Calculated properties

- monolayer zirconium disulfide stacked on monolayer platinum diselenide: r²SCAN+rVV10 with HSE06 band edges (remark: this method failed a lab check: barrier for holes) valence-band offset (bottom layer minus the top layer) 1.06 eV
- LaOI on SnS: r²SCAN+rVV10 with HSE06 band edges (remark: this method failed a lab check: barrier for holes) valence-band offset (bottom layer minus the top layer) 1.96 eV
- monolayer boron nitride stacked on monolayer gallium selenide: r²SCAN+rVV10 with HSE06 band edges (remark: this method failed a lab check: barrier for holes) valence-band offset (bottom layer minus the top layer) 0.368 eV
- monolayer Sb2Te2Se stacked on monolayer lead iodide: r²SCAN+rVV10 with HSE06 band edges (remark: this method failed a lab check: barrier for holes) valence-band offset (bottom layer minus the top layer) -1.61 eV
- GeSe on In2Se3-tet: r²SCAN+rVV10 with HSE06 band edges (remark: this method failed a lab check: barrier for holes) valence-band offset (bottom layer minus the top layer) -0.511 eV
- monolayer hafnium disulfide stacked on monolayer antimony triiodide: r²SCAN+rVV10 with HSE06 band edges (remark: this method failed a lab check: barrier for holes) valence-band offset (bottom layer minus the top layer) 0.414 eV
- monolayer magnesium iodide stacked on monolayer MoSTe: r²SCAN+rVV10 with HSE06 band edges (remark: this method failed a lab check: barrier for holes) valence-band offset (bottom layer minus the top layer) 2.03 eV
- GeI2 on GeH: r²SCAN+rVV10 with HSE06 band edges (remark: this method failed a lab check: barrier for holes) valence-band offset (bottom layer minus the top layer) 1.13 eV